With r²SCAN+rVV10 with HSE06 band edges, we obtain for cubic ZnAl2O4(110) with an orthorhombic SrHfO3(001) overlayer an Ev(SrHfO3) - Ev(ZnAl2O4) of -0.147 eV and an Ec(SrHfO3) - Ec(ZnAl2O4) of -0.444 eV.